Calculated properties

When CuCoIn2Se5 in Pc is calculated with r2SCAN+rVV10, the average volume per atom is 24.1 Å³/atom. We ran r2SCAN+U on monoclinic V2RuO5 in C2/c, #15 (remark: the magnetic order is undecided) and found that its total magnetic moment per atom is 0.25 μB/atom.